At the DFT (PBEsol) level, the (110) surface of RhPtGe (F-43m) (6.1 Å film) shows an average DOS within approximately ±0.2 eV of the Fermi level of 0.832 states/eV per atom.
At the r2SCAN+D3(BJ)-ATM level, F1 H4 Na5 (C2/m) shows a theoretical energy gap of 4.57 eV.
At the optB88-vdW level, the (100) Au1 Nb8 surface (I4/mmm) (14.5 Å film) shows an electron work function of 4.03 eV.
At the vdW-DF-cx level, Te2 V3 (I4/mmm) shows an average DOS within approximately ±0.4 eV of the Fermi level of 0.722 states/eV per atom.
At the HSE06 hybrid DFT level, a sheet of Ti2MnTe6 (C2/m) (2 layers) shows a net spin moment of 0.38 μ_B/atom.
According to r2SCAN meta-GGA, PtPdGe4 (R-3m) has an average DOS within approximately ±0.4 eV of the Fermi level of 0.367 states/eV per atom.
At the HSE06 hybrid DFT level, a Pt atom occupying a Nb lattice site (Pt<sub>Nb</sub>) in C15 NbCr<sub>2</sub> (1 in 8) shows a substitution energy of -0.58 eV.
At the DFT (PBEsol) level, a neutral Ge vacancy (10-fold site) in Ni7Ge4 (P-6m2) (33-atom cell, Ni-rich) shows a formation energy of 0.48 eV.
At the DFT (PBEsol) level, GdSc3Cu16Ga4 (P-43m) shows an average DOS within approximately ±0.4 eV of the Fermi level of 0.244 states/eV per atom, a spin polarisation near the Fermi level of -1.14 % and a highest spin magnetic moment among all atomic sites of 6.789 μB.
At the DFT-LDA level, a neutral Y vacancy defect (Vac<sub>Y</sub>) (site 2 of 2) in B4 Ni1 Y1 (I4/mmm) (24-atom cell, from the pure elements) (remark: doubtful: it includes the strain energy of another functional's geometry) shows a formation energy of 5.66 eV.
According to HISS, a neutral Y vacancy defect (Vac<sub>Y</sub>) in F6 Ga1 Y1 (Fm-3m) (32-atom cell) has a theoretical largest energy gap near the Fermi level of 8.985 eV, a theoretical energy gap between occupied and unoccupied states of 0.076 eV, a cell spin magnetic moment of 3 μB and a highest spin magnetic moment among all atomic sites of 0.464 μB.
According to DFT-LDA, the (100) Al3 Pt1 Ti2 surface (Cmmm) (9.5 Å film) has an electron work function of 4.24 eV.